First-principles data

[GGA-PBEsol] MgZrBi (P4/nmm): bulk modulus K = 67 GPa
[GGA-PBEsol] TiTa2Mo (P4/mmm): bulk modulus K = 187 GPa
[GGA-PBEsol] RhPt5 (Cmmm), lattice parameters set to RhRu5 values: bulk modulus K = 473 GPa
[vdW-DF-C09] MoMnFeGa (F-43m): bulk modulus K = 261 GPa
[PET-MAD-S 1.6 (machine-learned potential)] BeSiN2 (Pca21): bulk modulus K = 176 GPa
[r²SCAN] Ni5GaP (P4/mmm): bulk modulus K = 207 GPa
[MACE-MPA-0 (machine-learned potential)] Rh3Ni (R-3m): bulk modulus K = 257 GPa
[vdW-DF2] CuSbN2 (I-42d): bulk modulus K = 100 GPa
[SevenNet-l3i5 (machine-learned potential)] BaO4 (C2/c) (remark: doubtful: it relaxed to a cell whose proportions differ from the given one's by over 8%): bulk modulus K = 33 GPa
[MACE-MPA-0 (machine-learned potential)] LiZrPt2 (P4/mmm): bulk modulus K = 147 GPa
[PET-OMAD-S (machine-learned potential)] AgZnAlSe3 (Cm), Cm order with 57% unlike pairs: bulk modulus K = 59 GPa
[PET-OMat-S (machine-learned potential)] Ca2Rh3P (R-3m): bulk modulus K = 119 GPa
[MACE-MPA-0 (machine-learned potential)] Sr2MgAl3 (Cm): bulk modulus K = 38 GPa
[GGA-PBEsol] Rh2ZnAuBi8 (I4/mmm): bulk modulus K = 80 GPa
[MACE-MPA-0 (machine-learned potential)] OsNiF6 (R-3): bulk modulus K = 32 GPa
[PET-OMAD-S (machine-learned potential)] Ti4Rh4Bi3As (P-43m): bulk modulus K = 136 GPa
[GGA-PBEsol] Ca3Al2P4 (C2/c): bulk modulus K = 61 GPa
[GGA-PBEsol] LaMoSbO6 (P312): bulk modulus K = 120 GPa
[SevenNet-l3i5 (machine-learned potential)] Ba6SiGeO2 (P4/mmm): bulk modulus K = 39 GPa
[PET-OMat-S (machine-learned potential)] Sc5PdAl4 (P4/mmm): bulk modulus K = 81 GPa
[BEEF-vdW] BiTe (Fm-3m): bulk modulus K = 43 GPa
[GGA-PBEsol] Sc2FeAl4Sn2 (I4/mmm): bulk modulus K = 90 GPa
[r²SCAN] Ti2CoSb (P21/m), on the lattice of Zr2CoSb: bulk modulus K = 50 GPa
[GGA-PBEsol] Ti2FeF9 (P-3m1): bulk modulus K = 100 GPa
[r²SCAN+D3(BJ)] SbAsTe3 (C2/m): bulk modulus K = 31 GPa
[GGA-PBEsol] SrLiSb (P63/mmc): bulk modulus K = 36 GPa
[HSE06] WAs (Pnma): bulk modulus K = 209 GPa
[r²SCAN] V3CuN (Pm-3m), lattice parameters set to Co3CuN values: bulk modulus K = 374 GPa
[PET-MAD-S 1.6 (machine-learned potential)] NbPtGe (Pnma): bulk modulus K = 193 GPa
[LC-ωPBE] Li2BaCrO4 (I-42m): bulk modulus K = 85 GPa
[PET-OMAD-S (machine-learned potential)] Sc3Zn4Si2 (P-62m): bulk modulus K = 97 GPa
[PET-OMat-S (machine-learned potential)] Y2PdAg (Fm-3m), lattice parameters set to Sc2PdAg values: bulk modulus K = 158 GPa